tetragonal RuTa₂ (I4/mmm, no. 139) by PET-MAD-S 1.6 (machine-learned potential) -> cell volume per atom 16.5 Å^3/atom
hexagonal LiY₃ (P6₃/mmc, no. 194) by HSE03 -> cell volume per atom 30.7 Å^3/atom